When Pb2GdAl3O8 (Pn-3m) is calculated with r2SCAN, the on-site magnetic moment m_Gd is 6.86 μ_B. We ran r²SCAN+U on CrErO4 (I4122, no. 98) and found that its total magnetic moment μ_tot excluding 4f electrons is 1 μB per formula unit and its μ₀M (excl. 4f moments) is 0.15 T. We ran r2SCAN on Li2CeScSe4 (P2/m) and found that its electron DOS mass mde is 0.65 m0, its 300 K effective density of conduction-band states NC is 1.3e+19 cm⁻³, its energy of the next same-spin conduction band above the lowest conduction band is 0.11 eV, its opposite-spin CB edge relative to the overall CB minimum is 0.07 eV, its effective hole mass is 36 m0 and its hole DOS mass mdh is 13 m0. We ran r2SCAN on Cs2Na2ThO4 (C2/m) and found that its elastic constant C46 is -0.9 GPa. When Sc3MnK4Te8 (R-3m, no. 166) is calculated with r²SCAN+rVV10, the saturation magnetization is 0.093 T and the spin polarization P at the Fermi energy is 81 %. When NbBiCa2O6 (Cmc21, no. 36) is calculated with r²SCAN shifted to the HSE06 gap with spin–orbit coupling, the refractive index for 589 nm light polarised parallel to the a-axis is 2.06, the refractive index nb at 589 nm is 2.00 and the nc(589 nm) is 2.12. When C12H12Br4O2 (C2/c) is calculated with r²SCAN+rVV10, the elastic constant C11 is 22.9 GPa, the elastic constant C12 is 14.3 GPa, the elastic constant C13 is 4.2 GPa, the elastic constant C22 is 22.8 GPa, the elastic constant C23 is 5.0 GPa and the elastic constant C33 is 21.2 GPa. When RuScLaSi2 (I-4m2, no. 119) is calculated with HSE06, the computed energy band gap is 0.00 eV. When CeLiCsBr5 (C2/c, no. 15) is calculated with r²SCAN+U, the net spin moment is 0.00 Bohr magnetons per atom. When K3Bi2(AsO4)3 (C2/c) is calculated with r2SCAN, the closest As–O contact distance is 1.67 Å, the closest Bi–O contact distance is 2.23 Å and the closest K–O contact distance is 2.68 Å. We ran r2SCAN on HfYN2 (R-3m, no. 166) and found that its interband imaginary permittivity ε″ at 3 eV is 0.71 and its interband imaginary permittivity ε″ at 5 eV is 4.3. We ran r2SCAN on MgHf2Pd2 (P4/mbm) and found that its shear modulus of elasticity is 43.4 GPa, its tensile modulus is 117 GPa, its Poisson's ratio ν is 0.35, its density ρ is 10.4 g/cc, its incompressibility K is 130 GPa and its elastic anisotropy (universal index) is 0.46.